silicon-rich hydrogenated amorphous silicon nitride (SiN:H) with 13% H (modelled as Si52N56H16), reaction Si-N + HCl → Si-Cl + H-N of one molecule with one Si-N bond, at one 1.78 Å bond picked for a low transition state, with the attacked Si bonded to 3 N and 1 Si, and the leaving N to 3 Si at angles of 103° and 113° to the bond / r²SCAN+rVV10 (remark: the glass is a bond-switching model; the attacked bond doesn't fully break) / ΔZPE‡ relative to the separated gas molecule and glass host: -0.01 eV / zero-point energy correction to the reaction energy (relative to the free gas and the empty glass): 0.15 eV
an extra P atom in amorphous Ta50C25N25, relaxed from the largest voids, mean over sites / RPBE on r²SCAN geometries (remark: the same calculation in r2SCAN missed its lab check; a learned potential made the glass; other atoms move most in some hops; some hops don't start from their lowest state; the glass settled further at some sites; single hops understate the barrier to diffusion) / lowest hopping barrier (single jump): 1.68 eV / E_sol at the saddle point of the easiest hop, referenced to bulk P: 2.10 eV
gas-phase abstraction Mo(PhEt)2 + CH3 → Mo(cyclo[C(CHCH3)CHCHCHCHCH])(PhEt) + CH4, PhEt: ethylbenzene / PW6B95-D3(BJ)//ωB97X-D3(BJ) (remark: the same calculation in ωB97M-V missed its lab check on transition metals' reaction enthalpies) / molar reaction enthalpy ΔrH at T = 298 K: -82.0 kJ/mol
4H-silicon carbide (space group P63mc, #186), carbon-site sulfur next to silicon-site boron, minimum-energy configuration at every charge state / HSE06 (remark: not checked against measurements) / change in defect formation energy at -1.5% volumetric strain under hydrostatic deformation, charge state +1, Fermi level at the VBM: 48 meV / change in defect formation energy at +1.5% volumetric strain under hydrostatic deformation, charge state +1, Fermi level at the VBM: -49 meV / strain-induced shift in formation energy under -2% in-plane biaxial strain on (001), q = +1, EF = E_VBM: 209 meV / strain-induced shift in formation energy under +2% in-plane biaxial strain on (001), q = +1, EF = E_VBM: -59 meV / change in defect formation energy at -1% strain under uniaxial stress along [100] for charge state +1, most favorable orientation, Fermi level at the VBM: 73 meV / change in defect formation energy at +1% strain under uniaxial stress along [100] for charge state +1, most favorable orientation, Fermi level at the VBM: -3 meV
clean (110) facet of InAs, etch step *In + *AsH2 + HBr(g) → *In-Br + AsH3(g) (HBr turning AsH2 into AsH3; once the site has reacted with 2 HBr), A_cell = 1.57 nm² / RPBE//r²SCAN+rVV10 (remark: not checked against measurements; a higher saddle may lie on the way; a lower path may exist; the saddle covers only a later part of the step) / activation energy from the adsorbed state: 0.55 eV / TS energy relative to isolated reactants: 0.60 eV
diffusion of the pair of substitutional Si and a vacancy on Al sites along the Σ5 (310)[001] symmetric tilt grain boundary in CsCl-type IrAl / RPBE (remark: not checked against measurements) / migration barrier along [001]: 1.14 eV / migration barrier along [1-30]: 3.48 eV / minimum migration barrier over directions, relative to the bulk value: -1.18 eV / migration barrier in the easiest direction minus the bulk's, plus the segregation energy: -1.44 eV
α-cristobalite SiO2(101) with 4.9 single silanols per nm², band of the symmetric Si-C stretch of CH3 bonded to Si (one mode per cell) at the reacting site after the step O-H* + SiMe3(NEt2) → O-SiMe2(NEt2)* + CH4, 1.6 nm² cell / rev-vdW-DF2 (remark: not checked against measurements; the product may have lower forms; less sure, as it couples to atoms that were held) / IR band intensity per simulation cell (electric field along the surface normal): 0.6 km/mol
zinc-blende GaP (space group F-43m), vacancy of Ga next to interstitial H, charge -1, spin 1/2, about Cs symmetry, nucleus: P with 4 Ga at 2.36 to 2.38 Å, 3.8 Å from the atom with the most spin / HSE06 / site spin magnetisation (Voronoi-cell integration): 0.039 electrons / net s-electron spin within the atom's projector augmented-wave sphere: 0.002 electrons / Np↑ − Np↓ in the atom's PAW sphere: 0.024 electrons
non-crystalline La2O3 layer over a non-crystalline HfO2 underlayer, O atom (bonded to 3 La at 2.26 to 2.37 Å; 3.8 Å from the defect's centre; 6.2 Å into the amorphous La2O3 from the interface) at an O vacancy (charge +1; spin moment 1 μB; 3.5 Å into the amorphous La2O3 from the interface) in a stack / r²SCAN ΔSCF on HSE06 geometries (remark: atoms' shifts narrowly missed their lab check; one small model of the interface; the mean of any spin-split line) / ΔBE (O 1s, same atom, with defect minus without): 0.01 eV
intergranular diffusion of F along the Σ5 (001) twist grain boundary of fcc Rh / RPBE (remark: the same calculation in r2SCAN missed its lab check) / sum of migration energy along [310] and any defect formation energy: 1.43 eV / sum of migration energy along [-130] and any defect formation energy: 1.43 eV / activation energy difference relative to bulk diffusion, along the easiest direction: -0.89 eV / Qgb,min − Q_bulk + E_seg: -2.14 eV
clean β-Si3N4(0001) surface, surface Si atom (bonded to H and 3 N; 0.2 Å below the adsorbate-free surface's top heavy atom; one of 2 alike) beside reacted GeH4 (split into GeH3 (on N and Si) and H (on Si)), adsorbed at a surface density of 0.67 × 10¹⁴ per cm² / r²SCAN on r²SCAN+rVV10 geometries (remark: the surface is metastable, as it has a lower form; other products may be lower) / ground-state q_Bader(Si): 2.96 e / q_Bader(Si) with the core hole (hole charge included): 2.67 e / range of initial-state Si 2p3/2 core-level shifts among like atoms (max − min): 0.12 eV
hydroxylated wz-ZnO(0001) (5.6 μ-OH nm⁻²), C atom (in C5H13InNO; bonded to 2 H, C and In) of the adsorbed product of the step O-InMe(dmp)* + H2O → O-In(OH)(dmp)* + CH4 (earlier: InMe2(dmp) binds at O-H and loses Me as CH4; dmp = 3-dimethylaminopropyl), adsorbed at a surface density of 0.92 × 10¹⁴ per cm² / r²SCAN ΔSCF on r²SCAN+rVV10 geometries (remark: its lab check passed, but had no case like this; the slab has an unscreened polarization field; the slab's own field lowers the top's lines by roughly 0.2 eV against the substrate's; the product may have lower forms) / EB(C 1s) (adsorbate-free surface E_vac = 0, calibrated to one experimental line): 287.37 eV
reaction Si2H6* → SiH3SiH2* + H* on Ni-terminated δ-Ni2Si(100) (axes b < a < c) precovered with 5.7 CO per nm², slab cell with a surface area of 1.05 nm² / harmonic transition-state theory on rev-vdW-DF2 (remark: this method missed its lab check on clean surfaces' barriers) / log₁₀ of the reaction probability per gas-surface collision at 300 °C, without blocking by the layer: 0.0
a-InGaO (In:Ga = 1:5), O atom (bonded to 1 In and 2 Ga; 3.44 Å from the defect) at interstitial H (charge -1; as H on metal; nearest metals Ga at 1.6 Å, Ga at 1.7 Å, Ga at 2.7 Å, Ga at 3.1 Å and Ga at 3.1 Å) / LAK on r²SCAN geometries (remark: such values missed their lab check; a learned potential made the glass; usually not the lowest form at this charge) / ¹⁷O quadrupole coupling C_Q (eQV_zz/h): 5.60 MHz
CO on fluorinated α-Al2O3(1-102) (8.2 terminal and 8.2 bridging F per nm²), 0.82 intact molecules per nm² / rev-vdW-DF2//r²SCAN+rVV10 (remark: not checked against measurements; the surface is metastable, as it has a lower form) / adsorbate binding energy Eb (more negative = stronger binding): -0.16 eV
SiF2(CH3)2 adsorbed on Pt(111) / rev-vdW-DF2 (remark: this method missed its lab check) / adsorption energy ΔE_ads (exothermic negative): -0.40 eV / ΔE_form (ref. CH4(g), SiH4(g), HF(g), H2(g)): -2.72 eV
H2* dissociation to 2 H* on TaSi2(10-12) (Si-terminated, 11.8 Si/nm² precoverage), slab cell with a surface area of 1.53 nm² / harmonic transition-state theory on optB88-vdW//rev-vdW-DF2 (remark: the same calculation in rev-vdW-DF2 missed its lab check on clean surfaces' barriers) / log10 kf(200 °C) in s⁻¹: 4.0 / log10 kf(300 °C) in s⁻¹: 5.0 / log10 kf(400 °C) in s⁻¹: 5.7 / log10 of the site-normalized backward rate constant in s⁻¹ at unit coverages, 300 °C: -1.6 / reactive sticking coefficient at 300 °C (log10): -6.7
substitutional B at a lattice site 2.0 Å below the ferromagnetic Ni(111) surface / BEEF-vdW on rescaled rev-vdW-DF2 geometries (remark: the same calculation in rev-vdW-DF2 missed its lab check on pure metals) / substitution energy of B for Ni (B referenced to gas-phase BH3 minus 3/2 H2, Ni to ferromagnetic bulk Ni): -0.20 eV / energy change on moving the impurity to this site from an equivalent site 4.0 Å below the surface: -0.14 eV
tungsten disilicide (space group I4/mmm, #139), (111) slab, C11b phase, relaxed (1×1) slab 16.3 Å thick, cut across a 0.37 Å interlayer gap, both surfaces Si-terminated, top surface Si atom / r2SCAN / atomic displacement along the outward surface normal from the bulk-truncated position: 0.20 Å / lateral atomic relaxation from the bulk-truncated position: 0.38 Å / partial charge from Bader analysis: -0.16 e / d_min(Si-Si): 2.336 Å
a single Hf adatom on Au(111) / RPBE (remark: the same calculation in r2SCAN+rVV10 missed its lab check on metal adatoms; the adatom is metastable, as it's lower once it enters or rearranges the surface) / Eb of the adatom relative to the free atom (negative = bound): -4.295 eV
a shorted capacitor of polar (Pca21) Hf0.5Zr0.5O2 (001) between Mo(110) electrodes, 8 cation planes thick, ordered alloy, bcc Mo strained to fit the film, abrupt single-domain model, polarization counted from cubic fluorite, with Mo in place of all the outermost cations and 1 O added for each outermost cation at its top interface, polarized away from the top interface, at the interface that the polarization points toward / r²SCAN+rVV10 (remark: not checked against measurements; the film became distorted at an interface; the film reconstructed here) / area-normalised count of contacts from film oxygen to electrode molybdenum: 11.4 per nm² / minimum distance between O in the film and Mo in the electrode: 2.10 Å / average O(film)–Mo(electrode) contact distance: 2.17 Å / area-normalised count of contacts from film hafnium to electrode molybdenum: 13.9 per nm² / minimum distance between Hf in the film and Mo in the electrode: 2.80 Å / average Hf(film)–Mo(electrode) contact distance: 3.32 Å
bare (111)-oriented copper surface, surface Cu atom (bonded to 9 Cu, and to I and In of the adsorbate; level with the adsorbate-free surface's top heavy atom) beside reacted InI3 (split into In (on Cu) and 3 × I (on Cu)), adsorbed at a surface density of 1.14 × 10¹⁴ per cm² / PBEsol ΔSCF on r²SCAN+rVV10 geometries (remark: its lab check passed, but had no case like this; other products may be lower) / Cu 2p3/2 binding energy (referenced to the Fermi level, calibrated to one measured line): 932.81 eV / Cu 2p3/2 core-level shift with respect to the substrate line: 0.00 eV
amorphous Ga-Zn oxide (Ga:Zn = 1:1), O atom (bonded to 3 Ga at 1.86 to 1.92 Å), defect-free, quenched sample 6 / r2SCAN (remark: such values missed their lab check; a learned potential made the glass) / ¹⁷O quadrupole coupling C_Q (eQV_zz/h): 5.56 MHz / electric field gradient asymmetry parameter: 0.32
gallium arsenide, arsenic-site fluorine, q = 0, C2v / HSE06 at r²SCAN's lattice / average F–Ga bond length (2 bonds of the defect F, 64-site supercell, single k-point): 2.039 Å
cluster of 4 Mg atoms on a MoSe2 monolayer, lowest total energy among the structures sampled, no cluster-surface reaction / rev-vdW-DF2 (remark: the same calculation in r2SCAN+rVV10 missed its lab check; a larger cell may hold a lower, longer shape) / energy gain per atom on clustering of isolated adatoms (positive if clustering is favorable): 0.26 eV / E_(N−1) + E1 − EN (adsorbed clusters and isolated adatom): 0.32 eV / formation energy per atom with respect to bulk metal: 0.75 eV / per-atom atomization energy of the supported cluster, to free atoms and the bare surface: 0.62 eV / splitting energy into 2-atom + 2-atom adsorbed clusters: 0.53 eV
bare (111)-oriented aluminum surface, ordered monolayer of the thiol C6HF5S (R-SH → RS* + ½ H2, R = pentafluorophenyl), 3.63 molecules per square nanometre, with 2 in the computational cell / BEEF-vdW on rev-vdW-DF2 geometries (remark: not checked against measurements) / work function Φ of the uncoated substrate: 4.30 eV
a-GaZnO (Ga:Zn = 1:5), O atom (bonded to 1 Ga and 2 Zn; to 1 Ga and 3 Zn without the defect; 3.87 Å from the defect) at interstitial H (charge -1; as a hydroxyl; nearest metals Zn at 2.3 Å, Zn at 2.5 Å, Zn at 2.8 Å, Zn at 3.0 Å and Zn at 3.4 Å) / r2SCAN (remark: such values missed their lab check; a learned potential made the glass; metals trap two of the electrons, and in HSE06 such forms are almost never as stable as charge +1; includes a lasting rearrangement of the glass) / ¹⁷O quadrupole coupling C_Q (eQV_zz/h): 4.90 MHz / electric field gradient asymmetry parameter: 0.66
C (space group Fd-3m), C vacancy at the 30° Shockley partial, Burgers vector 1/6⟨112⟩, line along ⟨110⟩, glide plane (111), core structure: glide set, with its core atoms paired along the line, one defect per 10.1 Å of line / HSE06 on r²SCAN geometries (remark: the same calculation in r2SCAN missed its lab check in Si) / Eb to the dislocation (Eb > 0 attractive), EF − E_VBM = 0.07 eV: 2.23 eV / Eb to the dislocation (Eb > 0 attractive), EF − E_VBM = 5.13 eV: 2.90 eV
an O vacancy near the interface of amorphous Y2O3 on amorphous SiO2, 3.7 Å into the amorphous Y2O3 from interface 1, at a site bonded to 3 Y, Fermi level at the VBM of amorphous Y2O3, against O2 molecules / r2SCAN (remark: one site in one model; a lower structure may be missing; not checked against measurements) / formation energy of the defect with charge q = +2: 0.02 eV
gas-phase ligand substitution of RuF5 with SiH3N(CH3)2, giving Ru(N(CH3)2)F4 and releasing SiH3F / ωB97X-D3(BJ) / Ru–N internuclear separation for the new bond in the first-listed product: 1.77 Å / Ru–N Mayer bond order in the first product (new bond): 1.42 / Hirshfeld stockholder charge on the first product's ruthenium atom: 0.84 e / r_Si–F (new bond in product 2): 1.61 Å / Mayer bond index for the Si-F bond formed in the second product: 1.06 / q_Hirshfeld(Si) in product 2: 0.43 e
solid Li(C12H25Si2)(tmeda) (C12H25Si2 has SMILES C[Si](C)(C)C1=C[C-]([Si](C)(C)C)CCC1), molecular crystal, space group Pna21, 4 formula units per primitive cell, an ordered model of a disordered crystal / rev-vdW-DF2 / calculated density: 1.013 g cm⁻³ / shortest of the three unit-cell edge lengths: 8.523 Å / intermediate lattice parameter: 14.477 Å / length of the longest crystallographic axis: 18.534 Å
aluminum nitride, aluminum-site titanium next to aluminum-site calcium, charge -1, spin 1/2, about Cs symmetry, nucleus: Al with 4 N at 1.86 to 1.90 Å, 3.15 Å from the atom with the most spin, mean of 2 alike / r²SCAN on HSE06 geometries / quadrupole coupling constant CQ(²⁷Al): 2.29 MHz / site spin magnetisation (Voronoi-cell integration): 0.006 electrons